Ti2RuCu (P4/mmm, no. 123); r²SCAN; volume per atom: 14 A^3/atom
Ca2AgIO6 (Pnnm), (010) surface; r²SCAN; surface energy σ: 0.9 J/m²
Ti2W3N5 (10-3) surface (Cm, no. 8); r²SCAN; surface energy σ: 2.6 J/m²
Ge9Sb2 (Pmma); r²SCAN; theoretical density: 5.30 g/cm³; energy relative to competing phases: 42 meV per atom; E_coh: 3.60 eV atom⁻¹; electronic DOS g(EF): 0.03 per eV per atom
Li18Zr9AsN17 (P3m1, no. 156); r²SCAN; bulk modulus B: 122 GPa
SrCa2Sn2O7 (Cmc21, no. 36); G0W0 with spin-orbit coupling; calculated VBM–CBM gap: 4.9 eV
Ti6O7N3 (Cm), (010) surface; r²SCAN; WF: 3.7 eV
CsCl-type ScPd (211) surface; r²SCAN; surface energy σ: 1.4 J/m²
SrHgSn2P2 (P-3m1, no. 164); r2SCAN+rVV10; theoretical density: 6.18 g/cm³; energy relative to competing phases: 44 meV per atom; E_coh: 3.26 eV atom⁻¹; electronic DOS g(EF): 0.23 per eV per atom
Ta2O5 (Imma); r2SCAN+rVV10; total magnetic moment per atom: 0.0 Bohr magnetons per atom
Ba6Ga10Al2O23(O2) (C2, no. 5); r²SCAN; total magnetic moment per atom: 0.0 Bohr magnetons per atom
SiOS3 (I-4, no. 82); HSE; calculated VBM–CBM gap: 3.8 eV
GeSiB5 (C2, no. 5); r²SCAN; bulk modulus B: 156 GPa
NiPd3Be4 (P4/mmm, no. 123), compare: mixture; GGA-PBEsol; V0 (PBEsol): 10.38 A^3/atom; PBEsol formation enthalpy ΔHf at 0 K: -0.580 eV atom⁻¹
Ca12Cr11TaO48 (301) surface (C222, no. 21), on: anion; r2SCAN+U; H adsorption energy at an anion site: -2.92 eV
Ca3LaCu3O6Cl2 (I4mm, no. 107); r2SCAN+rVV10; volume per atom: 14 A^3/atom
Ca16HgTi15O48 (P-1); r2SCANh; total magnetic moment per atom: 0.0 Bohr magnetons per atom
LaPt3Be2 (Imm2, no. 44); r²SCAN; E_form: -0.7 eV atom⁻¹
AgTaO3 (R-3c), neutral O vacancy, O-rich; GGA-PBEsol; E_f: 4.2 eV
MnHf3Se7 (Pnma, no. 62); r2SCAN+rVV10; theoretical density: 7.13 g/cm³; energy relative to competing phases: 9 meV per atom; E_coh: 5.28 eV atom⁻¹
CsAuSn15Te15 (P1, no. 1); r²SCAN; calculated smallest direct gap: 0.40 eV
ramsdellite-type titania; HSE; calculated VBM–CBM gap: 4.1 eV [expt.: TiO2 (phase not stated): band gap 3.0 eV (298 K)]
As2Te3 (arsenic(III) telluride) (Cm, no. 8); G0W0 from r2SCAN (with r2SCAN's spin-orbit coupling added); calculated spin-orbit-corrected G0W0 minimum direct gap: 0.74 eV; calculated offset of the smallest direct gap above the band gap in G0W0 with SOC: 0.17 eV
CrTi2N3 (001) surface (Immm, no. 71); r²SCAN; WF: 3.2 eV
K2In2GeSe6 (Cc, no. 9); r2SCAN+rVV10; theoretical density: 4.14 g/cm³; energy relative to competing phases: 8 meV per atom; E_coh: 3.36 eV atom⁻¹
Ba3ScRuSbO4 (001) surface (P4/nmm, no. 129); r2SCAN+rVV10; WF: 1.4 eV
Sr5Cd12SnAs12 (P-31m), element: Sn; a learned potential, harmonic, on a structure that the potential relaxed and DFT didn't; frequency of the softest zone-centre optic mode with a machine-learning interatomic potential (negative when imaginary): 24 cm-1; highest Γ-point phonon frequency without LO-TO splitting (machine-learning potential): 197 cm-1; lowest phonon frequency at cell-doubling wavevectors from a machine-learning potential (negative if imaginary): 19 cm-1; most negative phonon frequency (MLIP, 0 if no imaginary modes): 0 cm-1; maximum phonon frequency (machine-learning potential): 205 cm-1; average vibrational frequency calculated with a machine-learned force field: 119 cm-1
NbMoNi3Si (P63mc, no. 186); r²SCAN; mean E_vac for a set of vacancies: 2.24 eV
RbNi14Cu7Zn5Te2 (P4mm); r²SCAN; volume per atom: 13 A^3/atom
Ra3Ge4Se (I4/mcm), neutral Se vacancy, Se-rich; r²SCAN; E_f: 4.7 eV
MgWN2 (R-3m, no. 166); r2SCAN+rVV10; E_form: -0.8 eV atom⁻¹
hexagonal perovskite Ba5Ta4O15, ion: Cu, by: interstitial, directions: 1; r2SCAN (on a learned potential's structures, which DFT didn't relax again where its forces were small, with any size correction from that potential's own relaxations); interstitial Cu migration barrier along the lowest-energy path: 1.70 eV